DFT results

Calculations on Mn2CoSn in F-43m (+2% biaxial strain in the (111) plane, other dimensions held) with WC (remark: doubtful: the run may have ended in a false, metastable or unconverged electronic or spin state) yield a spin polarization near the Fermi level of -58.10 % and a maximum spin magnetic moment on a single atom of 3.337 μ_B.